First-principles data

1. lead tetrafluoride (space group I4/mmm), 2D form, 3 layers: LDA calculated band gap 2.1 eV
2. Al3P2As (space group Pmn21): LDA calculated band gap 1.2 eV
3. SnPbSi$_2$ (space group P3m1): WC calculated band gap 0.0 eV
4. Al$_5$P$_4$Sb (space group Imm2): PBE0@PBE calculated band gap 1.9 eV
5. 4H-silicon carbide: HSE calculated band gap 3.2 eV; vs experimental value: band gap = 3.2 eV (4H, indirect)
6. cobalt, (111) slab, about 8 Å thick, with Pt for the outermost Co: GGA-PBE calculated band gap 0.0 eV
7. Mg$_3$Cd$_2$BeZn$_2$S$_8$ (space group Cmm2): HSE06@PBE calculated band gap 3.4 eV
8. SrAl2Si2, (11-20) film, about 8 Å thick (on the ordered crystal's own axes), with Y for the outermost Sr: AM05 calculated band gap 0.0 eV
9. ZrTa2C3 (space group Immm), (001) surface, 9.6 Å film: GGA-PBE calculated band gap 0.0 eV
10. Li2SiO3 (space group Cmc21), (110) surface, 9.3 Å film: PBEsol+D3 calculated band gap 4.3 eV
11. tantalum monoboride, (001) slab, about 8 Å thick: RPBE calculated band gap 0.0 eV
12. MnPBr (100) surface (space group Pca2$_1$), 8.8 Å film: GGA-PBE (remark: not the ground state) calculated band gap 0.0 eV
13. BaCaBi$_2$S$_4$F$_2$, 2D form: GGA-PBEsol calculated band gap 0.8 eV
14. Ga$_4$P$_3$N (space group P$\bar{4}$3m): r²SCAN (remark: doubtful: the gap is so narrow that the bands may be crossed or inverted) calculated band gap 0.1 eV
15. zinc-blende SiGe (110) surface, 7.9 Å film, hydrogen-capped: revPBE calculated band gap 1.3 eV; vs experimental value: Si0.5Ge0.5 (alloy, amorphous): optical gap = 1.45 eV (film, hydrogenated a-Si,Ge:H, about 50 at.% Ge, glow discharge, Tauc plot)
16. WMoSi$_4$ (110) surface (space group P4/mmm), 6.8 Å film: r²SCAN calculated band gap 0.0 eV